Calculated properties

| crystal | space group | functional | result | measured |
|---|---|---|---|---|
| Zr2AuH2 | I4/mmm | r²SCAN | average volume per atom 13.5 Å3/atom | - |
| cubic LuH2 | - | r2SCAN+rVV10 | enthalpy of formation -0.79 eV atom⁻¹ | formation enthalpy -208 kJ/mol, or -0.719 eV/atom |
| Li2InPb | Fm-3m | r²SCAN | mass density 6.75 g/cm³; energy relative to competing phases 23 meV/atom; crystal binding energy relative to isolated atoms 2.42 eV atom⁻¹; D(E_F) 0.26 per eV per atom | - |
| BaTaS3 | No. 194 | vdW-DF3-opt2 | magnetization M 0.00 Bohr magnetons per atom | - |
| NaBaTeF | No. 129 | r²SCAN | optical dielectric constant 4.14; frequency of the lowest-lying optical mode 61 cm-1; maximum phonon frequency ω_max at Γ (with NAC) 301 cm-1; frequency of Na vibrating in phase with its periodic images 172 cm-1 | - |
| RbAuF6 | No. 148 | DD-r2SCANH with spin-orbit coupling | DD-r²SCANH E_g(min. direct) − E_g(fundamental) 0.02 eV | - |
| NaBaBi | Pnma | HSE06+D3 | enthalpy of formation -0.97 eV atom⁻¹ | - |
| NaSH | No. 160 | r2SCAN+rVV10 | electron effective mass for density of states calculations 0.58 m0; minimum directional electron effective mass 0.47 m0; electron effective mass in the heaviest direction 0.85 m0; splitting between the lowest and next conduction bands at the conduction band minimum 4.21 eV; hole DOS mass 5.16 m0; hole effective mass in the lightest direction 1.11 m0 | - |